First-principles data

| Crystal | Space group | Case | Theory | Result |
|---|---|---|---|---|
| rhombohedral lanthanum gallium selenide (LaGaSe2) | R-3m | temperature: 600, bands: hse06, carriers: holes, doping: 19 | AMSET without the carriers' screening of phonons (r2SCAN's bands fitted to HSE06's, with spin-orbit coupling) | p-type carrier mobility at 600 K computed with AMSET 21 cm²/Vs; hole mobility μh at 600 K along the second-highest-mobility axis (AMSET) 20 cm²/Vs; ratio of POP to total scattering rate for holes in the pristine crystal at T = 600 K 99 %; 1/τ_POP (holes, pure crystal, 600 K) 271.8 per ps; μp from AMSET at 600 K and 10¹⁹ holes/cm³ 20 cm²/Vs; electrical conductivity σ computed with AMSET for 10¹⁹ cm⁻³ hole doping at 600 K 32 S/cm |
| monoclinic Ge(SeO4)2 | C2/c | - | DD-RSH-CAM with spin-orbit coupling | calculated band gap 7.19 eV |